Simulation summary

formula; system; theory; remark; result
bare tungsten(110); "reaction [C2H6N]* + Hf(MeCp)2Me2 → Me* + [C2H6N]Hf(MeCp)2Me (Hf(MeCp)2Me2 = dimethylbis(methylcyclopentadienyl)hafnium) at a full inhibitor layer of bis(dimethylamino)dimethylsilane (bound by SiMe2(NMe2)2 → SiC4H12N* + C2H6N*; 1.3 per nm²), 1.48 nm² cell"; r²SCAN+rVV10; not checked against measurements; reaction energy from the separated reactants to the adsorbed products -0.24 eV
pristine (100) surface of TiN; "reaction Mo(CO)6 → Mo(CO)5* + CO* at a full inhibitor layer of benzenethiol (bound by PhSH → C6H5S* + ½ H2; 2.8 per nm²), 1.78 nm² cell"; r²SCAN+rVV10; "not checked against measurements; the inhibitors move aside, over an unknown barrier"; reaction energy from the separated reactants to the adsorbed products 0.09 eV
a-Al₂O₃ slab with 7.2 surface OH per nm²; "reaction O-[C3H9Si]* + WOCl4 → O-WCl4(O[C3H9Si])* at a full inhibitor layer of (dimethylamino)trimethylsilane (bound by SiMe3(NMe2) + H* → SiC3H9* + C2H7N; 2.7 per nm²), 1.11 nm² cell, gas at 10 Pa"; transition-state theory on HSE06-D3(BJ)//r²SCAN+rVV10; "not checked against measurements; one patch of a glass that a learned potential made; the product can fall back, so it assumes a further step that takes 1 s; the slab has a lower form; with estimated vibrations"; "log10 of the net rate per site in s⁻¹ at 250 °C, ignoring competing reactions -10.0; log10 of the net rate per site in s⁻¹ at 400 °C, ignoring competing reactions -8.1; log10 of the net rate per site in s⁻¹ at 550 °C, ignoring competing reactions -8.2"
chlorine-functionalized SiO₂(101) in the α-cristobalite phase with 4.9 Cl per nm²; reaction MoCl5 → MoCl4(Cl)* + Cl* (in which the surface's Si-Cl bond parts, with what it took from the surface in brackets), 1.63 nm² cell, gas at 10 Pa; transition-state theory on HSE06-D3(BJ)//r²SCAN+rVV10; r2SCAN+rVV10 missed its lab check on sticking probabilities; "activation energy of the reaction from the adsorbed state, from the local Arrhenius slope at 250 °C 1.45 eV; common logarithm of the forward reaction rate coefficient (per second, from the adsorbed state) at 250 °C -2.3; log10 of the rate constant of the reverse reaction in s⁻¹ at 250 °C -2.5; log10 of the forward rate per site in s⁻¹ at 250 °C, ignoring the reverse reaction -11.0"
aminated m-HfO₂(001) slab carrying bridge-bonded NH₂ (3.8 nm⁻²) and bridge-bonded OH (3.8 nm⁻²); reaction O-H* + Hf(NMe2)4 → O-Hf(NMe2)3* + HNMe2 (Hf(NMe2)4 = tetrakis(dimethylamido)hafnium), 1.06 nm² cell; rev-vdW-DF2//r²SCAN+rVV10; "r2SCAN+rVV10 missed its lab check on barriers; a lower path may exist; crowded by its periodic images; the slab has a lower form"; "reaction barrier from the adsorbed state 0.20 eV; TS energy relative to separated reactants -0.77 eV"
bare Mo(110); "reaction [C4H9S]* + InCp → C5H5* + [C4H9S]In (InCp = (cyclopentadienyl)indium) at a full inhibitor layer of butanethiol (bound by BuSH → C4H9S* + ½ H2; 5.9 per nm²), 1.54 nm² cell"; r²SCAN+rVV10; an unconfirmed saddle; "In–S distance of the forming or breaking bond in the activated complex 3.15 Å; shortest reacting In–C distance at the TS (of 5) 2.74 Å; r_TS(In–C), longest of 5 reacting contacts 3.14 Å; C–Mo distance of the forming or breaking bond in the activated complex 2.73 Å"
pristine (110) surface of NiAl; "reaction [C4H9S]* + MoCl5 → Cl* + [C4H9S]MoCl4 at a full inhibitor layer of butanethiol (bound by BuSH → C4H9S* + ½ H2; 6.5 per nm²), 0.92 nm² cell, gas at 10 Pa"; transition-state theory on rev-vdW-DF2//r²SCAN+rVV10; "not checked against measurements; an inhibitor lifts off the surface, over an unknown barrier; from a constrained structure, not a true saddle; includes a rearrangement of the surface; the adsorbed precursor is ionized, so this holds only at about one per cell; the top is only an upper limit; the top may be a constrained point on the way into the layer; with estimated vibrations"; "activation energy of the reaction from the adsorbed state, from the local Arrhenius slope at 400 °C 2.36 eV; common logarithm of the forward reaction rate coefficient (per second, from the adsorbed state) at 400 °C -5.0"
bare Ru(0001); "reaction C5H7N2* + H2 → IMe + H* at a full inhibitor layer of 1,3-dimethylimidazol-2-ylidene (bound by IMe → C5H7N2* + ½ H2; 3.8 per nm²), 1.57 nm² cell, gas at 10 Pa"; transition-state theory on r²SCAN+rVV10; this method missed its lab check on layers' densities and losses; "E_a for desorption of the gaseous product (Arrhenius, 250 °C) 1.78 eV; log10 of the prefactor of desorption of the gaseous product in s⁻¹ at 250 °C 19.5; log10[k_des(product) (s⁻¹)] at 250 °C 2.4"